First-principles data

compound  symmetry  functional  theoretical density [g/cm3]  energy relative to the most stable decomposition products [meV/atom]  atomisation energy per atom [eV atom⁻¹]  density of states at the Fermi level [per eV per atom]
CoRe$_{7}$N$_{2}$  C2/m  DFT (r2SCAN)  18.51  36  6.76  0.32